(010) monoclinic Co₂Ag₃Al₃ surface (Cm, No. 8), 4.3 Å thick by HSE06 → calculated band gap 0.0 eV
α-cristobalite SiO2 (P41212), (001) surface, 8.8 Å film by BKS (force field) → specific surface energy 3.1 J/m^2 [measured: SiO2 (phase not stated): mean surface energy = 0.3 J/m²]
orthorhombic CrPd₆Zn (Pmmm, No. 47), Au on the Zn site (Au(Zn)), substitution level 1/4 by HISS → DOS within ~0.4 eV of EF 0.399 states/eV per atom, near-EF spin polarization -35.01 %, total magnetization of the cell 3.655 μ_B, maximum spin magnetic moment on a single atom 3.649 μ_B
(100) tetragonal Mg₃Si₂ surface (P4₃2₁2, No. 96), 7.8 Å thick by PBEsol → DOS within ~0.2 eV of EF 0.291 states/eV per atom
(100) monoclinic V₁₀Mn surface (C2/m, No. 12), 6.9 Å thick by r²SCAN → specific surface energy 3.0 J/m^2
(010) orthorhombic ordered AlAs₀.₆Sb₀.₄ surface (Imm2, No. 44), 10.4 Å thick by HISS → calculated band gap 1.4 eV
YNbSi (I4/mmm) by PBEsol+DMFT → largest lasting magnetic moment of any d shell in the paramagnetic regime 0.126 μ_B, maximum instantaneous local moment of a d shell 1.731 μ_B, quasiparticle mass enhancement 1.041
rhombohedral Ti₃CrC₄ (R-3m, No. 166), Sc on the Ti site (Sc(Ti)) (site 2 of 2), substitution level 1/12 by PBEsol → cell length a 2.998 Å, cell length c 29.38 Å, avg. dopant–NN distance (6 neighbors) 2.197 Å, per-atom volume change ΔV/V0 1.295 %
Sc2CuS (Cmcm) by PET-OMAD-S (machine-learned potential) → cell volume per atom 17 Å³/atom
(100) orthorhombic InSbSe₃ surface (Pnma, No. 62), 10.1 Å thick by PBEsol → ionisation energy 5.6 eV
rhombohedral CoNi₃GeSi₃ (R3, No. 146) by HSE06 → DOS within ~0.4 eV of EF 0.215 states/eV per atom
cubic Fe₃Ir (Fm-3m, No. 225), neutral Fe-on-Ir antisite (Fe(Ir)), Ir-rich environment, 32 atoms per supercell by r2SCAN+rVV10 → formation enthalpy 0.6 eV
monoclinic ordered Bi₂Sn₀.₅Si₀.₅O₅ (Cm, No. 8) by SevenNet-0+D3(BJ) (machine-learned potential) → Hill-averaged shear modulus GH 36.74 GPa, E_Hill 91.79 GPa, highest phonon frequency at q = 0 for the cell used in the calculation 883.8 1/cm, polycrystalline Poisson's ratio ν (Hill average) 0.249, polycrystalline longitudinal sound velocity 3.710 km/s, speed of sound (shear waves, polycrystal) 2.144 km/s
triclinic TiHf₂NbO₈ (P1, No. 1), neutral Hf vacancy (V(Hf)) (site 2 of 2), calculated in a cell of 36 atoms by PBEsol → DOS within ~0.4 eV of EF 0.041 states/eV per atom, near-EF spin polarization -29.54 %, total magnetization of the cell 1 μ_B, maximum spin magnetic moment on a single atom 0.536 μ_B
monoclinic Zr₄Ta₂Si₃C₂ (C2, No. 5) by BEEF-vdW → calculated band gap 0.0 eV
tetragonal CaPtSiGe₂ (I4mm, No. 107) by PBEsol → bulk modulus B 99 GPa